* the reaction Al(N(CH3)2)2* + TaCl5* → Al(N(CH3)2)2Cl* + TaCl4* on Al-terminated Al3Ta(110): harmonic transition-state theory on optB88-vdW//rev-vdW-DF2 (remark: the same calculation in rev-vdW-DF2 missed its lab check on barriers; the program warned about an electronic state) log10 of the backward rate constant in s⁻¹ (300 °C, per site at unit coverages) -1.2